DFT results

Crystal & Space group & System & Method & Ionisation energy [eV] \\
\hline
CdSe & - & (10-10) film, about 8 Å thick & DFT-HSE06 & 6.28 \\
ordered AlAs$_{0.5}$P$_{0.5}$(11$\bar{2}$0) surface & #156 & 11.9 Å thick film & DFT (LDA) & 5.59 \\